{"compound": "hydroxylated monoclinic HfO2(-111) surface (2.3 terminal OH/nm², 2.3 bridging OH/nm²)", "system": "Hf atom (bonded to 4 F, and to 2 O of the surface) of intact adsorbed HfF4, coverage 0.76 per nm²", "method": "HSE06 ΔSCF on r2SCAN+rVV10 geometries", "remark": "its lab check passed, but had no case like this; its calibration, in a metal, may not carry over; less sure for a transition metal in a compound", "Hf 4f7/2 binding energy (referenced to the vacuum level of the adsorbate-free surface, calibrated to one measured line) [eV]": 22.35}